First-principles data

NbZrPb2O6 in P4/mmm, tetragonal, started as Pmmm by SevenNet-0 (machine-learned potential) -> formation enthalpy -2.2 eV per atom
GeSi2 in P3m1, trigonal, -3% uniaxial strain along [0001], other dimensions held by PBEsol -> E_strained − E_unstrained 11.01 meV atom⁻¹, tension-positive uniaxial stress -5.664 GPa